Within r2SCAN, Cl solute at the bcc Mo Σ13 (431)[-111] STGB (interstitial impurity, 0.99 impurity atoms per nm²) is found to have a shortest Cl-Mo distance of 2.31 Å, a Bader charge of the Cl solute of -0.98 e and an expansion normal to the boundary, relative to the clean one of 0.13 Å.